Calculated properties

compound, symmetry, case, functional, remark, result
PtPdAgAl, P4mm, -, HISS, -, average DOS within approximately ±0.4 eV of the Fermi level 0.213 states/eV per atom
CaLa2Zn, P4/mmm, -, optPBE-vdW, -, average DOS within approximately ±0.4 eV of the Fermi level 1.328 states/eV per atom
La4MoSeS2Te8, Cm, -, HSE06+D3(BJ), doubtful, average DOS within approximately ±0.4 eV of the Fermi level 0.256 states/eV per atom
CaPdAgZn, R3m, "palladium-site copper, 1 in 8", r²SCAN, -, average DOS within approximately ±0.4 eV of the Fermi level 0.381 states/eV per atom
Pd6AgGa2, Fmmm, -, GGA-PBEsol, -, average DOS within approximately ±0.4 eV of the Fermi level 0.382 states/eV per atom; G_Hill 49.64 GPa; VRH-averaged elastic modulus E 136.1 GPa; highest Γ-point phonon frequency of the simulation cell 219.5 cm⁻¹; Poisson's ratio (Voigt–Reuss–Hill average) 0.371; polycrystalline longitudinal sound velocity 4.654 km/s
Nb2AlC MAX phase, -, "niobium-site lutetium, 1 in 16", r2SCAN+D3(BJ)+SOC, -, average DOS within approximately ±0.4 eV of the Fermi level 0.338 states/eV per atom
Y3AgIn5, P31m, "neutral H interstitial, 27-atom cell", r²SCAN, -, average DOS within approximately ±0.4 eV of the Fermi level 0.406 states/eV per atom
In2GaBSb4, Pmm2, "Pb substituting for In, 1 in 8", r²SCAN, -, average DOS within approximately ±0.4 eV of the Fermi level 0.161 states/eV per atom